When a (001)-oriented surface of orthorhombic YGeBi in #63 (8.3 Å film) is calculated with DFT (r2SCAN), the DOS near EF (about ±0.2 eV) is 0.396 states/eV per atom. When monoclinic Tb2Fe2CSi2 in #12 is calculated with DFT (PBEsol), the DOS near EF (about ±0.2 eV) is 1.981 states/eV per atom, the spin polarization P close to the Fermi level is -76.25 % and the maximum atom-resolved spin moment is 5.910 μ_B. We ran hybrid DFT (HSE06) on a (10-10)-oriented surface of hexagonal LaNi2Ga in #194 (10.8 Å film) (remark: doubtful) and found that its DOS near EF (about ±0.2 eV) is 0.520 states/eV per atom. When Mg4Pd5Au in P4/mmm is calculated with HSE03, the DOS near EF (about ±0.2 eV) is 0.242 states/eV per atom. When tetragonal Ir2Pt in #139 is calculated with r2SCAN+SOC, the DOS near EF (about ±0.2 eV) is 1.178 states/eV per atom and the average vF is 4.509 10⁵ m/s. We ran DFT (r2SCAN) on tetragonal CoNbGe2 in #129 and found that its DOS near EF (about ±0.2 eV) is 0.484 states/eV per atom. When hexagonal Sc3Ga4Ge2 in #189 is calculated with HSE12, the DOS near EF (about ±0.2 eV) is 0.297 states/eV per atom. When a (100)-oriented surface of orthorhombic CoNi in #62 (8.5 Å film) is calculated with AM05, the DOS near EF (about ±0.2 eV) is 1.277 states/eV per atom, the spin polarization P close to the Fermi level is -74.49 % and the maximum atom-resolved spin moment is 1.869 μ_B. When a (110)-oriented surface of tetragonal MnFe2Ni2 in #123 (5.2 Å film) is calculated with hybrid DFT (HSE06), the DOS near EF (about ±0.2 eV) is 0.160 states/eV per atom, the spin polarization P close to the Fermi level is 47.48 % and the maximum atom-resolved spin moment is 4.315 μ_B. When the (001) surface of Sc2TiNbGe2 in P-4m2 (22.0 Å film) is calculated with TASK, the DOS near EF (about ±0.2 eV) is 0.581 states/eV per atom. When the (100) surface of Ta2InSe2S2 in Imm2 (8.5 Å film) is calculated with r2SCAN+SOC, the DOS near EF (about ±0.2 eV) is 0.337 states/eV per atom. When the (001) surface of TiIn in Pmma (10.2 Å film) is calculated with mTASK, the DOS near EF (about ±0.2 eV) is 1.097 states/eV per atom. When a (11-20)-oriented surface of hexagonal La2PdAgGe2 in #187 (6.6 Å film) is calculated with DFT (PBEsol), the DOS near EF (about ±0.2 eV) is 0.850 states/eV per atom. We ran hybrid DFT (HSE06) on a (110)-oriented surface of tetragonal RuZn4 in #87 (17.7 Å film) and found that its DOS near EF (about ±0.2 eV) is 0.175 states/eV per atom. When a (010)-oriented surface of orthorhombic Rh2AgZn3 in #65 (6.3 Å film) is calculated with DFT (PBEsol), the DOS near EF (about ±0.2 eV) is 0.350 states/eV per atom. We ran HSE12 on a (10-10)-oriented surface of trigonal MnHfSb2 in #164 (6.9 Å film) and found that its DOS near EF (about ±0.2 eV) is 0.324 states/eV per atom, its spin polarization P close to the Fermi level is 11.68 % and its maximum atom-resolved spin moment is 4.297 μ_B. We ran DFT (PBEsol) on a (110)-oriented surface of cubic CaYAuGe in #216 (10.1 Å film) (remark: doubtful) and found that its DOS near EF (about ±0.2 eV) is 0.224 states/eV per atom. When a (101)-oriented surface of tetragonal Ti2NbRu3 in #123 (8.7 Å film) is calculated with BEEF-vdW, the DOS near EF (about ±0.2 eV) is 0.789 states/eV per atom. When a (110) surface slab of VPt8 (about 12 Å thick) is calculated with hybrid DFT (HSE06), the DOS near EF (about ±0.2 eV) is 0.770 states/eV per atom. When a 2D form of monoclinic ordered Hf0.5Ti0.5Te2 in #10 (2 layers) is calculated with DFT (r2SCAN), the DOS near EF (about ±0.2 eV) is 0.271 states/eV per atom. When a (10-11)-oriented surface of hexagonal MoNi2 in #191 (10.2 Å film) is calculated with hybrid DFT (HSE06), the DOS near EF (about ±0.2 eV) is 0.560 states/eV per atom. When a (100)-oriented surface of tetragonal LaSnSe in #129 (8.4 Å film) is calculated with DFT (r2SCAN), the DOS near EF (about ±0.2 eV) is 0.350 states/eV per atom. When the (10-10) surface of V2GaC in P63/mmc (10.0 Å film) is calculated with rev-vdW-DF2, the DOS near EF (about ±0.2 eV) is 0.818 states/eV per atom. When a (010)-oriented surface of orthorhombic TaVGe in #62 (6.8 Å film) is calculated with HISS, the DOS near EF (about ±0.2 eV) is 0.370 states/eV per atom. We ran DFT (r2SCAN) on a (101)-oriented surface of delta′-dititanium nitride in #141 (3.7 Å film) and found that its DOS near EF (about ±0.2 eV) is 1.243 states/eV per atom. When the (001) surface of CaPd4P2 in P42/mnm (3.7 Å film) is calculated with rev-vdW-DF2, the DOS near EF (about ±0.2 eV) is 0.491 states/eV per atom. We ran DFT (r2SCAN) on the (11-20) surface of MoAs in P-6m2 (8.3 Å film) and found that its DOS near EF (about ±0.2 eV) is 0.812 states/eV per atom. When a (010)-oriented surface of orthorhombic HfCrSi in #62 (5.1 Å film) is calculated with r2SCAN+rVV10 (remark: doubtful: the run may have ended in a false, metastable or unconverged electronic or spin state), the DOS near EF (about ±0.2 eV) is 0.775 states/eV per atom, the spin polarization P close to the Fermi level is 27.18 % and the maximum atom-resolved spin moment is 3.275 μ_B. When rhombohedral Ta2W2Mo in #166 is calculated with r2SCAN+SOC, the DOS near EF (about ±0.2 eV) is 0.519 states/eV per atom. We ran SG4 on the (10-11) surface of Co5Te6 in R-3 (10.8 Å film) and found that its DOS near EF (about ±0.2 eV) is 0.887 states/eV per atom. We ran DFT (PBEsol) on the (101) surface of Ta4RhCo in P4/mcc (5.8 Å film) and found that its DOS near EF (about ±0.2 eV) is 1.111 states/eV per atom. We ran DFT (r2SCAN) on a (11-20)-oriented surface of rhombohedral Y2SnC in #166 (5.4 Å film) and found that its DOS near EF (about ±0.2 eV) is 0.388 states/eV per atom.